## HfTiS2Se2 (Pm), atomically thin sheet, number of layers: 3
LDA results
near-Fermi-level density of states (DOS, window half-width ≈ 0.2 eV): 0.127 states/eV per atom

## MnCo2Se6 (C2/m)
r2SCAN+rVV10 results
near-Fermi-level density of states (DOS, window half-width ≈ 0.2 eV): 0.438 states/eV per atom
spin polarization near the Fermi level: 0.95 %
arithmetic mean of the Voigt and Reuss shear moduli: 21.51 GPa
E_Hill: 56.77 GPa
largest atomic spin magnetic moment: 3.186 Bohr magnetons
Poisson's ratio ν_H in the Hill approximation: 0.320

## ScNb2Si2 (P4/mbm)
PBEsol results
near-Fermi-level density of states (DOS, window half-width ≈ 0.2 eV): 0.458 states/eV per atom
arithmetic mean of the Voigt and Reuss shear moduli: 121.0 GPa
E_Hill: 292.5 GPa
elastic tensor component C11: 330.3 GPa
elastic tensor component C12: 71.10 GPa
elastic tensor component C13: 103.0 GPa

## MgIrGe (P4/nmm), (1 0 0)-oriented surface, 10.2 Å thick film
PBEsol results
near-Fermi-level density of states (DOS, window half-width ≈ 0.2 eV): 0.496 states/eV per atom